Calculated properties

Within DFT (PBE), TaCo₁₅Al₄ (space group P4/mmm, No. 123) is found to have a unit-cell edge length a of 3.851 Å and a c-axis length of 15.57 Å.